[r²SCAN] rock-salt HfC: density of states within about 0.2 eV of the Fermi level = 0.121 states/eV per atom
[r²SCAN] PtNiGeSi(0 1 0) slab (space group P2₁/m), slab thickness = 3.5 Å: density of states within about 0.2 eV of the Fermi level = 0.357 states/eV per atom
[GGA-PBE] ordered Hf₀.₅Zr₀.₅N(0 1 0) slab (space group C2/m), slab thickness = 8.1 Å (remark: doubtful): density of states within about 0.2 eV of the Fermi level = 0.610 states/eV per atom
[r2SCAN+D4] CuAu-type NaBi: density of states within about 0.2 eV of the Fermi level = 0.338 states/eV per atom, mean Fermi velocity = 11.41 10⁵ m/s
[r²SCAN] TaW(0 1 0) slab (space group P2/m), slab thickness = 20.4 Å: density of states within about 0.2 eV of the Fermi level = 0.772 states/eV per atom
[GGA-PBEsol] LuYPCl (space group R3m), (11-20) surface, 5.9 Å film: density of states within about 0.2 eV of the Fermi level = 0.646 states/eV per atom
[BLYP] ordered Sn₀.₅Ge₀.₅ (space group R3̄m): density of states within about 0.2 eV of the Fermi level = 0.194 states/eV per atom
[r²SCAN] 3C-Ag(1 1 1) slab, slab thickness = 21.5 Å: density of states within about 0.2 eV of the Fermi level = 0.279 states/eV per atom
[WC] Ca₂N (space group R3̄m): density of states within about 0.2 eV of the Fermi level = 0.301 states/eV per atom, mean Fermi velocity = 4.610 10⁵ m/s
[DFT-LDA] Mg₃Lu (space group Pm3̄m): density of states within about 0.2 eV of the Fermi level = 0.779 states/eV per atom, mean Fermi velocity = 5.247 10⁵ m/s
[r2SCAN+D3(BJ)] YCl (space group R-3m): density of states within about 0.2 eV of the Fermi level = 1.811 states/eV per atom, mean Fermi velocity = 0.958 10⁵ m/s
[DFT-LDA] alpha-MoB₂(112̄0) slab (space group P6/mmm), slab thickness = 4.5 Å: density of states within about 0.2 eV of the Fermi level = 0.591 states/eV per atom
[GGA-PBE] TiS (space group P-6m2), (11-20) surface, 8.2 Å film: density of states within about 0.2 eV of the Fermi level = 0.891 states/eV per atom
[DFT-LDA] HfVGe (space group I4/mmm), (001) surface, 14.4 Å film: density of states within about 0.2 eV of the Fermi level = 0.674 states/eV per atom
[r²SCAN] zinc-blende TlBi(1 1 0) slab, slab thickness = 9.7 Å (remark: doubtful: the cells may differ in a second way, such as a distortion that only some of them made, so their differences needn't come from the stated change): density of states within about 0.2 eV of the Fermi level = 0.106 states/eV per atom
[GGA-PBEsol] ordered W₀.₅Mo₀.₅N(112̄0) slab (space group P3m1), slab thickness = 4.4 Å: density of states within about 0.2 eV of the Fermi level = 0.426 states/eV per atom